{"compound": "alpha-quartz-type GaAsO4", "space_group": "P3121", "system": "(01-12) surface", "method": "HSE06, with the vacuum from r2SCAN+rVV10", "HSE06-calculated ionization energy (IE) [eV]": 10.00, "HSE06 electron affinity of the most stable surface [eV]": 4.57}
{"compound": "InNHCl", "space_group": "Pmn2_1", "system": "(010)-oriented surface", "method": "HSE06, as a correction to r2SCAN+rVV10", "HSE06-calculated ionization energy (IE) [eV]": 7.48, "HSE06 electron affinity of the most stable surface [eV]": 4.35}
{"compound": "Mo2Ta2O11", "space_group": "R-3m", "system": "(0001)-oriented surface", "method": "HSE06, with the vacuum from r2SCAN+rVV10", "HSE06-calculated ionization energy (IE) [eV]": 9.76, "electron affinity (EA) from the HSE06 hybrid functional [eV]": 5.70}
{"compound": "LaO(NO3) (lanthanum oxide nitrate)", "space_group": "Pcca", "system": "(101)-oriented surface", "method": "HSE06, with the vacuum from r2SCAN", "HSE06-calculated ionization energy (IE) [eV]": 7.54, "electron affinity (EA) from the HSE06 hybrid functional [eV]": 2.79}
{"compound": "ScBi2YO8", "space_group": "P2/c", "system": "(21-1)-oriented surface", "method": "HSE06, as a correction to r2SCAN+rVV10", "HSE06-calculated ionization energy (IE) [eV]": 8.38, "HSE06 electron affinity of the most stable surface [eV]": 5.83}
{"compound": "Cs6SiTeF8", "space_group": "Fm-3m", "system": "(110)-oriented surface", "method": "HSE06, as a correction to r2SCAN+rVV10", "remark": "the crystal distorts in a learned potential", "HSE06-calculated ionization energy (IE) [eV]": 2.35, "electron affinity (EA) from the HSE06 hybrid functional [eV]": -1.11}
{"compound": "LaScB2O6", "space_group": "P-1", "system": "(112)-oriented surface, against: SiC", "method": "HSE06, as a correction to r2SCAN", "remark": "about 1.1 eV more on a face of like energy", "HSE06-calculated ionization energy (IE) [eV]": 7.77, "electron affinity (EA) from the HSE06 hybrid functional [eV]": 1.03}
{"compound": "GaO(OH) (gallium oxide hydroxide)", "space_group": "P6_3mc", "system": "(10-10)-oriented surface", "method": "HSE06, as a correction to r2SCAN+rVV10", "remark": "the crystal distorts in a learned potential", "HSE06-calculated ionization energy (IE) [eV]": 8.25, "HSE06 electron affinity of the most stable surface [eV]": 2.84}